{"compound": "Al3Ni12Fe", "space_group": "No. 123", "method": "r²SCAN", "closest Fe–Ni contact distance [Å]": 2.47, "nearest-neighbour Ni–Ni distance [Å]": 2.47, "closest Ni–Al contact distance [Å]": 2.49}
{"compound": "Ag5SiTe6", "space_group": "C2/m", "method": "r2SCAN+rVV10", "closest Si–Te contact distance [Å]": 2.75, "closest Ag–Te contact distance [Å]": 2.77}
{"compound": "NaNp2Cl8", "space_group": "C2/m", "method": "r2SCAN+U", "closest Np–Cl contact distance [Å]": 2.58, "closest Na–Cl contact distance [Å]": 2.67}
{"compound": "RhNiMnGe", "space_group": "No. 119", "method": "r²SCAN", "closest Mn–Ni contact distance [Å]": 2.59, "closest Mn–Rh contact distance [Å]": 2.59, "closest Ni–Ge contact distance [Å]": 2.59}
{"compound": "NaCmSiO4", "space_group": "No. 62", "method": "r²SCAN", "closest Si–O contact distance [Å]": 1.61, "nearest-neighbour distance d(Cm–O) [Å]": 2.29, "closest Na–O contact distance [Å]": 2.37}
{"compound": "NaSmCoWO6", "space_group": "P21", "method": "r2SCAN+U", "closest W–O contact distance [Å]": 1.81, "closest Co–O contact distance [Å]": 2.07, "closest Sm–O contact distance [Å]": 2.32, "closest Na–O contact distance [Å]": 2.33}
{"compound": "Ag3RhSr4", "space_group": "No. 25", "method": "r²SCAN", "closest Rh–Ag contact distance [Å]": 2.79, "nearest-neighbour Ag–Ag distance [Å]": 2.81, "closest Sr–Rh contact distance [Å]": 3.12, "closest Sr–Ag contact distance [Å]": 3.20}
{"compound": "C16H34N6O4S2", "space_group": "P-1", "method": "r2SCAN+rVV10", "closest H–N contact distance [Å]": 1.01, "closest C–H contact distance [Å]": 1.09, "closest C–N contact distance [Å]": 1.29, "closest C–O contact distance [Å]": 1.42, "closest C–S contact distance [Å]": 1.70}
{"compound": "ZrFeIrAl", "space_group": "F-43m", "method": "r²SCAN", "closest Fe–Al contact distance [Å]": 2.68, "closest Ir–Al contact distance [Å]": 2.68, "closest Zr–Fe contact distance [Å]": 2.68}
{"compound": "MgV2O10P2", "space_group": "No. 1", "method": "r2SCAN+U", "closest P–O contact distance [Å]": 1.51, "closest V–O contact distance [Å]": 1.66, "closest Mg–O contact distance [Å]": 1.97}
{"compound": "Ba2Nd2Cu2Ti2O11", "space_group": "P4/mmm", "method": "r2SCAN+U", "closest Ti–O contact distance [Å]": 1.85, "closest Cu–O contact distance [Å]": 1.97, "closest Nd–O contact distance [Å]": 2.48, "closest Ba–O contact distance [Å]": 2.79}
{"compound": "MnAu2(CN)8·8H2O", "space_group": "No. 2", "method": "r2SCAN+rVV10", "closest O–H contact distance [Å]": 0.97, "closest C–N contact distance [Å]": 1.15, "closest Au–C contact distance [Å]": 1.99, "closest Mn–O contact distance [Å]": 2.14}
{"compound": "Ga3NiY2", "space_group": "No. 156", "method": "r²SCAN", "closest Ni–Ga contact distance [Å]": 2.46, "nearest-neighbour Ga–Ga distance [Å]": 2.51, "closest Y–Ni contact distance [Å]": 2.89, "closest Y–Ga contact distance [Å]": 2.98}
{"compound": "Yb(NO3)3", "space_group": "P21/c", "method": "r2SCAN+rVV10", "closest N–O contact distance [Å]": 1.22, "closest Yb–O contact distance [Å]": 2.29}
{"compound": "C12H8Cl2N4Ni", "space_group": "No. 14", "method": "r2SCAN+rVV10", "closest C–H contact distance [Å]": 1.08, "closest C–N contact distance [Å]": 1.16, "nearest-neighbour C–C distance [Å]": 1.38, "closest Ni–N contact distance [Å]": 2.09, "closest Ni–Cl contact distance [Å]": 2.40}
{"compound": "UMn2Ge2", "space_group": "I4/mmm", "method": "r²SCAN", "closest Mn–Ge contact distance [Å]": 2.51, "closest U–Ge contact distance [Å]": 3.15}
{"compound": "RhFe3", "space_group": "No. 123", "method": "r²SCAN", "nearest-neighbour Fe–Fe distance [Å]": 2.50, "closest Fe–Rh contact distance [Å]": 2.57}
{"compound": "MnPbI4", "space_group": "No. 12", "method": "r2SCAN+U+rVV10", "closest Mn–I contact distance [Å]": 2.92, "closest Pb–I contact distance [Å]": 3.20}
{"compound": "Zn7V3O12(SO4)(OH)3", "space_group": "P63mc", "method": "r²SCAN", "closest H–O contact distance [Å]": 0.97, "closest S–O contact distance [Å]": 1.45, "closest V–O contact distance [Å]": 1.71, "closest Zn–O contact distance [Å]": 2.01}
{"compound": "CoMnCr2", "space_group": "No. 216", "method": "r²SCAN", "closest Cr–Co contact distance [Å]": 2.53, "nearest-neighbour Cr–Cr distance [Å]": 2.53, "closest Cr–Mn contact distance [Å]": 2.53}
{"compound": "Na2TlPuBr6", "space_group": "R3", "method": "r2SCAN+U", "closest Pu–Br contact distance [Å]": 2.90, "closest Na–Br contact distance [Å]": 2.92, "closest Tl–Br contact distance [Å]": 3.23}
{"compound": "ZrAu2Zn", "space_group": "Pmmn", "method": "r²SCAN", "closest Au–Zn contact distance [Å]": 2.82, "closest Zr–Au contact distance [Å]": 2.84}
{"compound": "SrMg3In2", "space_group": "C2/m", "method": "r²SCAN", "nearest-neighbour In–In distance [Å]": 2.77, "closest Mg–In contact distance [Å]": 2.86, "closest Sr–In contact distance [Å]": 3.52}
{"compound": "Ti5Ru4Ga", "space_group": "P4/mmm", "method": "r²SCAN", "closest Ti–Ru contact distance [Å]": 2.62, "closest Ti–Ga contact distance [Å]": 2.73}
{"compound": "CrI2Br", "space_group": "No. 12", "method": "r2SCAN+U+rVV10", "closest Cr–Br contact distance [Å]": 2.53, "closest Cr–I contact distance [Å]": 2.72}
{"compound": "CdCsSbS3", "space_group": "No. 11", "method": "r2SCAN+rVV10", "closest Sb–S contact distance [Å]": 2.44, "closest Cd–S contact distance [Å]": 2.53, "closest Cs–S contact distance [Å]": 3.51}
{"compound": "CoSb2O3At2", "space_group": "P-1", "method": "r2SCAN+rVV10", "closest Co–O contact distance [Å]": 1.96, "closest Sb–O contact distance [Å]": 2.03, "closest Co–At contact distance [Å]": 2.75, "closest Sb–At contact distance [Å]": 3.21}
{"compound": "GaPt4Sc2Si", "space_group": "No. 38", "method": "r²SCAN", "closest Pt–Si contact distance [Å]": 2.47, "closest Pt–Ga contact distance [Å]": 2.53, "closest Sc–Ga contact distance [Å]": 2.85, "closest Sc–Si contact distance [Å]": 2.85}
{"compound": "Zn3AuPt2", "space_group": "No. 123", "method": "r²SCAN", "closest Pt–Zn contact distance [Å]": 2.64, "closest Au–Zn contact distance [Å]": 2.80}
{"compound": "Zn2CuFe", "space_group": "No. 166", "method": "r²SCAN", "closest Cu–Zn contact distance [Å]": 2.59, "closest Fe–Zn contact distance [Å]": 2.62}
{"compound": "UMn2Al10", "space_group": "Cmcm", "method": "r²SCAN", "closest Mn–Al contact distance [Å]": 2.56, "nearest-neighbour Al–Al distance [Å]": 2.61, "closest U–Al contact distance [Å]": 3.13}
{"compound": "Sr9CaSi6", "space_group": "I4/m", "method": "r²SCAN", "nearest-neighbour Si–Si distance [Å]": 2.47, "closest Ca–Si contact distance [Å]": 3.23, "closest Sr–Si contact distance [Å]": 3.23}